{"formula": "chalcopyrite AgInSe2(1 1 0) slab", "case": "6.4 Å film", "xc": "SevenNet-0 (machine-learned potential)", "surface energy [J m-2]": 0.2}
{"formula": "Sc2NbSi2", "sg": "P4/mbm", "case": "Hf-on-Sc substitution, 1 in 12", "xc": "r2SCAN+SOC", "density of states within about 0.4 eV of the Fermi energy [states/eV per atom]": 0.722}
{"formula": "V6IrGa", "sg": "Pm-3", "case": "neutral vanadium-on-Ir antisite, 32-atom cell", "xc": "HSEsol", "density of states within about 0.4 eV of the Fermi energy [states/eV per atom]": 0.642}
{"formula": "MgZn3SSe3", "sg": "Cm", "case": "Au-on-Mg substitution, 1 in 4", "xc": "rev-vdW-DF2", "remark": "doubtful: it includes the strain energy of another functional's geometry", "substitution energy E_sub [eV]": 3.7}
{"formula": "BaScAuSe3", "sg": "P21/m", "xc": "HSE06", "calculated density [g/cm³]": 6.622, "⟨dNN⟩ [Å]": 2.753, "unit cell dimension a [Å]": 8.292, "lattice parameter b [Å]": 4.115, "length of lattice vector c [Å]": 9.468, "conventional-cell β [deg]": 107.0}
{"formula": "CaMg8Rh4", "sg": "I4/mmm", "xc": "PBEsol", "bulk elastic modulus [GPa]": 78}
{"formula": "rock-salt SrO", "sg": "Fm-3m", "case": "Pb substituting for Sr, 1 in 16", "xc": "DD-RSH-CAM", "computed largest energy gap near the Fermi level [eV]": 4.842, "computed E_LUMO − E_HOMO [eV]": 4.842, "lab value": "undoped SrO (Fm-3m): band gap = 6.0 eV"}
{"formula": "Pb4SnS3Se2(1 0 0) slab", "sg": "Imm2", "case": "8.4 Å film", "xc": "HSE06", "computed min. direct gap [eV]": 1.763}